Within PBEsol with a finer k-mesh on r²SCAN+rVV10 geometries, an MFM capacitor at V = 0 (film: Pca21 ZrO2 (001), both electrodes: W (110)) (8 cation planes thick, bcc W strained to fit the film, abrupt single-domain model, polarization counted from cubic fluorite, with 1 O removed for each outermost cation at its top interface, at the bottom electrode) (remark: the same calculation in r2SCAN+rVV10 missed its lab check; includes any change in the interface's bonding) is found to have a ferroelectric modulation of the electron barrier height (polarisation away from minus towards the electrode) of -0.49 eV.
a shorted capacitor of polar (Pca21) Hf0.5Zr0.5O2 (001) between Ti-ended TiN(111) electrodes (8 cation planes thick, ordered alloy, rock-salt TiN strained to fit the film, single domain, polarization counted from cubic fluorite, with Al in place of all the outermost cations and 1/2 O removed for each outermost cation at its top interface, at the top electrode) was studied in LDA on r²SCAN+rVV10 geometries (remark: the same calculation in r2SCAN+rVV10 missed its lab check; an interface reacted; includes any change in the interface's bonding), where its ferroelectric modulation of the electron barrier height (polarisation away from minus towards the electrode) equals 0.88 eV.